Simulation summary

| crystal | symmetry | system | functional | remark | lowest stable charge state [e] |
|---|---|---|---|---|---|
| cubic MgZn7Se8 | #216 | Se-site C, ordered-alloy host, Wyckoff position 16e, coordinated by 3 Zn and 1 Mg (mean bond length 2.47 Å) | r2SCAN with HSE06 band edges | a further charge may be stable | -2 |
| luzonite-type Ga3AlAs4 | - | Ru interstitial defect, alloy with ordered site occupancies | DD-RSH-CAM | a lower state may be missing; this method missed its lab check | 0.00 |
| rutile MgF2 | #136 | F-site Se | HSE06 | a further charge may be stable; not checked against measurements | -1 |
| tetragonal ZrSiO4 | #141 | Si-site Ga | HSE06 | a further charge may be stable; not checked against measurements | -1 |
| antiferroelectric PbZrO3 | - | O-site Se, 4f site with 2 Zr neighbours at a mean 2.05 Å | r2SCAN with HSE06 band edges | a charge may not be stable; a lower state may be missing; a further charge may be stable | -4 |
| MgZnO2 | Pmc21 | Ir on Mg's site, an ordered alloy | HSE06 | a further charge may be stable; a charge may not be stable | -1 |
| Ga3AlP4 | P-43m | interstitial Ru, an ordered alloy | DD-RSH-CAM | a lower state may be missing; a charge may not be stable; a further charge may be stable; this method missed its lab check | -2 |
| B-Nb2O5 | #15 | F interstitial defect | DD-RSH-CAM | a lower state may be missing; a further charge may be stable; this method missed its lab check | -1 |
| GaAl3P4 | P-43m | H on P's site, an ordered alloy | HSE06 | a charge may not be stable | -2 |
| cubic MgZn3Se4 | #215 | Zn-site Cr, alloy with ordered site occupancies | r2SCAN with HSE06 band edges | this method missed its lab check | -1 |
| monoclinic Al7BN8 | #8 | Al-site Ta, ordered alloy, Wyckoff position 4b, coordinated by 4 N at an average distance of 1.90 Å | HSE06 | the carriers may be the host's own; a charge may not be stable | -2 |
| cubic CaF2 | #225 | Ca-site Ga | r2SCAN with HSE06 band edges | a charge may not be stable; this method missed its lab check | -4 |
| ordered inverse spinel Zn2SnO4 | #91 | Sn-site B | HSE06 | not checked against measurements | -1 |
| rhombohedral YOF | R-3m | Sc on Y's site | r2SCAN with HSE06 band edges | the carriers may be the host's own; a charge may not be stable; a further charge may be stable | -2 |
| stibnite Sb2S3 | #62 | Sb-site B, 4c Wyckoff site, 6 S neighbors, mean distance 2.84 Å | DD-RSH-CAM | a further charge may be stable; a lower state may be missing | -2 |
| triclinic Ge4SeS3 | #2 | S-site Si, chemically ordered alloy, 2i site, 3 Ge neighbors, mean bond length 2.44 Å | HSE06 | a further charge may be stable | -2 |
| galena (PbS) | #225 | Ru interstitial defect | r2SCAN+rVV10 with HSE06 band edges | a lower state may be missing; a further charge may be stable; this method missed its lab check | 0.00 |
| GaAl7N8 | Cm | Li on Ga's site, an ordered alloy | HSE06 | a further charge may be stable | -2 |
| tetragonal MgZnSe2 | #115 | Mg-site Pt, alloy with ordered site occupancies | r2SCAN+rVV10 with HSE06 band edges | - | -2 |
| InAl3P4 | P-43m | Sr on Al's site, an ordered alloy | HSE06 | not checked against measurements | -1 |
| anosovite-type Ta3N5 | - | Ag interstitial defect | HSE06 | a lower state may be missing; a further charge may be stable; this method missed its lab check | 0.00 |
| monoclinic HfO2 | #14 | W interstitial defect | r2SCAN with HSE06 band edges | a lower state may be missing | -2 |
| rhombohedral AlF3 | - | Ag interstitial defect | HSE06 | a lower state may be missing; the guest may have taken a host atom's site; a further charge may be stable; this method missed its lab check | -1 |
| ceria (CeO2) | Fm-3m | Hf on Ce's site | HSE06 | - | 0.00 |